Simulation summary

At the RPBE level, Cu on a Si site at the Si-terminated NiSi₂(111)/N-terminated TiN(111) coincidence interface (one solute per 0.88 nm² of interface, lattice-matched at 7:12 surface cells with a 10.9° twist, mismatch strain of -2.8% and -2.8% taken up by TiN) (remark: not checked against measurements; an idealized interface, with no sites tried inside the TiN) shows an energy of the solute at its most stable segregation site minus that on a substitutional site in bulk NiSi₂ of 0.41 eV.
At the DFT-PBEsol level, Co on the Ni sublattice at the Σ5 (210)[001] symmetric tilt GB of NiSi₂ with the fluorite structure (area per solute atom of 1.30 nm²) (remark: not checked against measurements) shows an energy of the solute at its most stable segregation site minus that on a substitutional site in bulk NiSi₂ of 0.08 eV.